Calculated properties

the reaction CCHCHO* → CCHCO* + H* on Pt(111); r2SCAN+rVV10//rev-vdW-DF2 (remark: not checked against measurements); energy of reaction with all species adsorbed separately: -0.41 eV